First-principles data

formula & case & functional & remark & defect formation energy for electrons exchanged with the electrode Fermi level, with respect to H2 molecules [eV] \\
\hline
interstitial H in a stack of monoclinic HfO2(010) between W(110) electrodes & 2.0 Å from the electrode's outer plane at interface 1, 9.4×10¹³ per cm² & LAK & one site in one model; not checked against measurements & -0.80 \\